First-principles data

Q: What does PBEsol on rescaled r²SCAN geometries give for (111) cleavage through a layer of substitutional W on Co sites in cobalt disilicide (CoSi2) in Fm-3m (CaF2-type structure, W areal density 2.05 nm⁻² or 1 per 4 in-plane primitive cells, neutral supercell, cut between layers spaced 1.53 Å, Si outermost on both faces) (remark: not checked against measurements)?
A: The change in relaxed ideal work of fracture per W atom (energy at the new surface minus that in the bulk, negative if embrittling) is -0.81 eV, the change in relaxed work of separation ΔW_sep/W_sep,0 relative to the pure crystal is -7.7 % and the relaxed work of separation W_sep (both surfaces combined) is 3.16 J/m2.